Calculated properties

compound  case  functional  remark  ²⁵Mg nuclear quadrupole coupling constant [MHz]
B1 magnesium oxide  Hf_Mg, charge 0, spin 1, about C2h symmetry, nucleus: Mg with 6 O at 2.07 to 2.11 Å, 3.05 Å from the atom with the most spin, mean of 2 alike  r²SCAN on HSE06 geometries  the sign means little, as η is near 1  -2.40